First-principles data

[PET-OMAD-S (machine-learned potential)] Al1 W1 in I4_1/amd, #141: volume per atom = 15 A^3/atom
[revTPSS] La6SnPbO4 in Cmmm: calculated bandgap = 0.0 eV